First-principles data

r2SCAN predicts that the dilute limit of As doping in Y<sub>2</sub>CuGe<sub>3</sub> (space group Fmmm) has a heat of solution of As of 0.03 eV, a heat of solution of As at saturation of 1.62 eV, a change of volume by one atom of As of 0.9 Å³ and an excess of the heat at saturation over that from the element of 1.59 eV. r2SCAN predicts that the dilute limit of As doping in MgZr<sub>3</sub>N<sub>4</sub> (space group I4/mmm) has a heat of solution of As of 1.94 eV, a heat of solution of As at saturation of 3.36 eV and a change of volume by one atom of As of 15.9 Å³. r2SCAN gives a dilute As solute in Mn2FeGe5 (space group P-4n2) a heat of solution of As of 0.22 eV, a heat of solution of As at saturation of 0.80 eV and a change of volume by one atom of As of 6.2 Å³. r2SCAN predicts that the dilute limit of As doping in CoNi<sub>7</sub>Si<sub>8</sub> (space group P-1) has a heat of solution of As of 0.35 eV, a heat of solution of As at saturation of 0.52 eV and a change of volume by one atom of As of 3.5 Å³. r2SCAN predicts that the dilute limit of As doping in C40 niobium disilicide (space group P6<sub>2</sub>22) has a heat of solution of As of 0.03 eV, a heat of solution of As at saturation of 0.66 eV and a change of volume by one atom of As of 2.1 Å³. r2SCAN gives a dilute As solute in Ti4C3 (space group C2/m) a heat of solution of As of -0.16 eV, a heat of solution of As at saturation of 2.28 eV and a change of volume by one atom of As of 14.5 Å³. r2SCAN gives the dilute limit of As doping in CoNiSi<sub>4</sub> (space group P4/mmm) a heat of solution of As of 0.75 eV, a heat of solution of As at saturation of 0.92 eV, a change of volume by one atom of As of 3.8 Å³ and an excess of the heat at saturation over that from the element of 0.17 eV. r2SCAN predicts that a dilute As solute in Mn3Ge5 (space group P-4n2) has a heat of solution of As of -0.23 eV, a heat of solution of As at saturation of 0.38 eV and a change of volume by one atom of As of 0.1 Å³. r2SCAN predicts that the dilute limit of As doping in orthorhombic Y<sub>3</sub>Ge<sub>5</sub> has a heat of solution of As of -0.55 eV, a heat of solution of As at saturation of 1.02 eV and a change of volume by one atom of As of 1.3 Å³. r2SCAN gives the dilute limit of As doping in MnP-type nickel monosilicide a heat of solution of As of 0.43 eV, a heat of solution of As at saturation of 0.53 eV and a change of volume by one atom of As of 3.6 Å³. r2SCAN predicts that the dilute limit of As doping in ScHf<sub>2</sub>N<sub>2</sub> (space group Immm) has a heat of solution of As of 0.12 eV, a heat of solution of As at saturation of 2.73 eV and a change of volume by one atom of As of 16.8 Å³. r2SCAN predicts that the dilute limit of As doping in Ti<sub>4</sub>AgC<sub>3</sub> (space group P6<sub>3</sub>/mmc) has a heat of solution of As of -1.46 eV, a heat of solution of As at saturation of 0.98 eV and a change of volume by one atom of As of -2.1 Å³. r2SCAN predicts that the dilute limit of As doping in Ti<sub>2</sub>GeSi (space group P2<sub>1</sub>/m) has a heat of solution of As of -0.16 eV, a heat of solution of As at saturation of 0.64 eV and a change of volume by one atom of As of 0.1 Å³. r2SCAN predicts that a dilute As solute in Nb3B4 (space group Immm) has a heat of solution of As of 2.74 eV, a heat of solution of As at saturation of 3.31 eV and a change of volume by one atom of As of 10.4 Å³. r2SCAN gives a dilute As solute in HfTa5Mo6 (space group Immm) a heat of solution of As of -0.84 eV, a heat of solution of As at saturation of 2.17 eV and a change of volume by one atom of As of 0.3 Å³.